Calculated properties

At the DFT (r2SCAN) level, the (101) surface of Ni2Pt8Cu3Zn2Al (space group P4/mmm, #123) shows a r2SCAN molecular adsorption energy of H2O of -0.63 eV.